First-principles data

[transition-state theory on r²SCAN+rVV10] a-HfO2 slab with 6.7 surface OH per nm², reaction O-H* + HfCp(OMe)3 → O-Hf(C5H5)(OMe)2* + MeOH (HfCp(OMe)3 = (cyclopentadienyl)trimethoxohafnium) at a full inhibitor layer of (dimethylamino)trimethylsilane (bound by SiMe3(NMe2) + H* → SiC3H9* + C2H7N; 2.5 per nm²), less one molecule per cell,, 1.19 nm² cell, gas at 10 Pa (remark: not checked against measurements; one patch of a glass that a learned potential made; with estimated vibrations): log10 of the net rate per site in s⁻¹, ignoring competing reactions (150 °C) = 0.2, log10 of the net rate per site in s⁻¹, ignoring competing reactions (250 °C) = -0.2, log10 of the net rate per site in s⁻¹, ignoring competing reactions (350 °C) = -0.8